[DFT-r2SCAN] melt-quenched amorphous SiB1.75C1.5N0.75 (2.971 g/cc) (remark: a learned potential made the glass): dielectric constant κ (static) = 12.5
[r2SCAN+rVV10] melt-quenched amorphous bismuth titanium lead oxide (Bi0.63Ti0.2Pb0.17O1.515) (remark: a learned potential made the glass): density = 7.841 g/cm3, tensile modulus = 49.3 GPa, mean cation coordination number = 5.02, average bond length = 2.225 Å, E_form = -1.76 eV atom⁻¹
[DFT-r2SCAN] amorphous Fe58B32Co10 (remark: a learned potential made the glass): density = 7.205 g/cm3, average atomic coordination = 11.7, average bond length = 2.382 Å, E_form = -0.0261 eV atom⁻¹
[DFT-r2SCAN] melt-quenched amorphous Zr-doped TiO2 (15 cation % Zr) (remark: a learned potential made the glass): dielectric constant κ (static) = 30.5
[r2SCAN with HSE06's shift] melt-quenched amorphous Se-Ga-Ge (25 at.% Ga and 15 at.% Ge, balance Se) (remark: a learned potential made the glass): optical constant n at 1550 nm = 2.590
[r2SCAN with HSE06's shift] melt-quenched amorphous SiB2.125N3.125 (3.116 g/cc) (remark: a learned potential made the glass; this method failed a lab check: refractive index): optical constant n at 633 nm = 2.300
[r2SCAN+rVV10] melt-quenched amorphous Zn-In-W-O (cation ratio Zn:In:W = 79:11:10) (remark: a learned potential made the glass): density = 6.159 g/cm3, tensile modulus = 92.1 GPa, mean cation coordination number = 4.46, average bond length = 1.992 Å, E_form = -1.71 eV atom⁻¹
[r2SCAN+rVV10] melt-quenched amorphous Te-Se-Ge (36 at.% Se and 25 at.% Ge, balance Te) (remark: a learned potential made the glass): density = 4.834 g/cm3, tensile modulus = 17.7 GPa, average atomic coordination = 2.53, average bond length = 2.526 Å, E_form = -0.0694 eV atom⁻¹
[r2SCAN with HSE06's shift] amorphous Sb44S39Te17 (remark: a learned potential made the glass): optical constant n at 1550 nm = 3.752
[DFT-HSE06] amorphous Si48.5Al40.5La11 oxide (remark: a learned potential made the glass): calculated Eg including tail states = 5.61 eV
[r2SCAN with HSE06's shift] melt-quenched amorphous hafnium niobium oxide (Hf0.61Nb0.39O2.195) (remark: a learned potential made the glass): calculated E_Tauc = 4.21 eV, optical constant n at 633 nm = 2.143
[r2SCAN with HSE06's shift] melt-quenched amorphous Ge-Se-As-Sb (30 at.% Se, 22 at.% As and 5 at.% Sb, balance Ge) (remark: a learned potential made the glass; this method failed a lab check: Tauc gap, between like materials): calculated E_Tauc = 0.538 eV
[DFT-r2SCAN] amorphous Ge25Si11Se64 (remark: a learned potential made the glass): dielectric constant κ (static) = 8.42
[r2SCAN with HSE06's shift] melt-quenched amorphous SiBON (32.3 at.% Si, 4.4 at.% B, 47.5 at.% O and 15.8 at.% N) (remark: a learned potential made the glass): calculated E_Tauc = 5.28 eV, optical constant n at 633 nm = 1.600
[r2SCAN with HSE06's shift] amorphous Ge40Se55Te5 (remark: a learned potential made the glass; this method failed a lab check: Tauc gap, between like materials): calculated E_Tauc = 1.33 eV
[r2SCAN+rVV10] a-(Ta₂O₅)₀.₅₇(Nb₂O₅)₀.₃₄(La₂O₃)₀.₀₉ (remark: a learned potential made the glass): density = 6.232 g/cm3, tensile modulus = 77.4 GPa, mean cation coordination number = 5.77, average bond length = 2.021 Å, E_form = -3.02 eV atom⁻¹
[DFT-r2SCAN] amorphous Si50Y32Al18 oxide (remark: a learned potential made the glass): dielectric constant κ (static) = 8.83
[DFT-r2SCAN] melt-quenched amorphous SiAlYON (19.8 at.% Si, 8.8 at.% Al, 8.1 at.% Y, 60.2 at.% O and 3.2 at.% N) (remark: a learned potential made the glass): dielectric constant κ (static) = 7.65
[r2SCAN+rVV10] amorphous C65B22N13 at 2.769 g/cm³ (remark: a learned potential made the glass): tensile modulus = 446 GPa, average atomic coordination = 3.45, average bond length = 1.517 Å, E_form = 0.250 eV atom⁻¹, hydrostatic stress (compression positive) = 5.2 GPa
[a learned potential] melt-quenched amorphous Te-Ge-Se (27 at.% Ge and 13.1 at.% Se, balance Te): density = 5.102 g/cm3, total atom concentration = 28.88 atoms/nm³, average coordination number Z = 2.65
[DFT-r2SCAN] melt-quenched amorphous Se-Ge-In (23 at.% Ge and 11 at.% In, balance Se) (remark: a learned potential made the glass): dielectric constant κ (static) = 10.4
[r2SCAN+rVV10] amorphous C50B18N17H15 at 2.270 g/cm³ (remark: a learned potential made the glass): tensile modulus = 236 GPa, average atomic coordination = 3.21, average bond length = 1.471 Å, E_form = 0.0114 eV atom⁻¹, hydrostatic stress (compression positive) = 4.5 GPa
[r2SCAN+rVV10] melt-quenched amorphous B-C-N (35 at.% C and 5 at.% N, balance B, 2.503 g/cc) (remark: a learned potential made the glass): tensile modulus = 346 GPa, average atomic coordination = 4.30, average bond length = 1.654 Å, E_form = 0.211 eV atom⁻¹, hydrostatic stress (compression positive) = -0.73 GPa
[r2SCAN+rVV10] melt-quenched amorphous Se-Ge (14 at.% Ge, balance Se) (remark: a learned potential made the glass): density = 4.182 g/cm3, tensile modulus = 12.5 GPa, average atomic coordination = 2.28, average bond length = 2.370 Å, E_form = -0.0363 eV atom⁻¹